Computed values

CoPd3 [P4/mmm], -1% biaxial strain in the (001) plane
functional: DFT-PBEsol
length of lattice vector a: 2.670 Å
cell length c: 7.610 Å
theoretical density: 11.58 g/cm³
nearest-neighbor distance averaged over all atoms: 2.603 Å
shortest Co–X distance (X in the first shell): 2.581 Å
first-shell Co bond distance (max.): 2.670 Å